At the ωB97M-V/SMD//B3LYP-D4 level, TS2 for cleavage of the Si–O bond of the SiO2 model cluster SiF3-OSi(OH)3 by H3PO4 in water (2 further explicit waters, etchant at 1 mol/L, associative path; at this point: Si-O forms) shows a Wiberg bond index (WBI) for the Si-O bond to the departing group of 0.62, an intrinsic atomic orbital partial charge on the central silicon atom of 2.00 e, a q_IAO(leaving O) of -1.03 e and a Wiberg bond index of the forming Si–O bond of 0.09.